r2SCAN+rVV10 predicts that the reaction HfCp(NMe2)3 → Hf(C5H5)(NMe2)2* + NMe2* (with further changes of bonds; HfCp(NMe2)3 = (cyclopentadienyl)tris(dimethylamido)hafnium) on Cu2O(100) surface bearing 5.6 bridging OH groups per nm², representing the native oxide of copper (1.43 nm² supercell) has a Hf–O separation at the saddle point for the bond that forms of 2.08 Å, a N–Cu separation at the saddle point for the bond that forms of 1.90 Å, a Hf–N separation at the saddle point for the bond that breaks of 2.95 Å and a TS imaginary frequency (lower bound) of 50 cm^-1.
r2SCAN+rVV10 predicts that the reaction O-Hf(MeCp)2(OMe)* + H2O → O-Hf(MeCp)2(OH)* + MeOH (co-reactant's ligand exchange; following O-H* + Hf(MeCp)2Me(OMe) → O-Hf(MeCp)2(OMe)* + CH4; the grafted Hf is bonded to one O of the surface) on α-cristobalite SiO2(101) with 4.9 single silanols per nm² (1.63 nm² cell) has a TS distance between the Hf and O atoms that become bonded of 2.49 Å, a TS bond distance H-O, shorter of the two bonds formed in the reaction of 1.19 Å, a TS bond distance H-O, longer of the two bonds formed in the reaction of 1.52 Å, a TS bond length of the shorter of the two O–H bonds that are cleaved of 1.01 Å, a transition-state interatomic distance of the O–H bond broken in the reaction, larger of two values of 1.22 Å and a R(Hf-O) in the transition-state geometry, bond broken of 2.17 Å.